Crystal; System; Theory; Remark; Result
Y/W co-substituted HfO2 (monoclinic, P21/c) with cation fractions of 12.5% and 6.25%, respectively; fully relaxed Hf26Y4W2O64 supercell, one special quasi-random structure; r²SCAN+rVV10; -; "effective coordination number (ECN) of Y 6.8; average bond length lav of Y 2.251 Å; effective coordination number (ECN) of Hf 6.6; average bond length lav of Hf 2.126 Å; effective coordination number (ECN) of W 6.2; average bond length lav of W 1.969 Å"
(Y, Li) co-doped rutile TiO2 (1 Ti-site Y and 1 interstitial Li in 16 f.u.); stress-free P1 structure, lowest-energy arrangement identified; r²SCAN+rVV10; "not checked against measurements; the rutile cell can't hold a distortion that may lower it"; "ECN of Y 5.9; max. Y displacement from ideal site 0.31 Å; max. O displacement from ideal site 0.42 Å; mean distance between lithium and its coordinating neighbours 1.931 Å; min. Li bond length 1.831 Å; ECN of Li 4.9"